First-principles data

Within HSE06@PBE, the (100) Cd₂HgTe₃ surface (I4̄m2, No. 119) (9.4 Å film) is found to have a theoretical Eg^dir of 1.645 eV. Within PBEsol, Pt₂NiPdSi₄ (Pm, No. 6) is found to have a formation energy per atom of -0.67 eV per atom. Within PET-MAD-S 1.6 (machine-learned potential), HfZr₂Ti₂N₅ (I4/mmm, No. 139) is found to have a bulk modulus of 225 GPa. The (11-20) surface of Ge3C (P3m1) (7.2 Å film) was studied in vdW-DF-cx, where its E_vac − E_VBM equals 4.64 eV.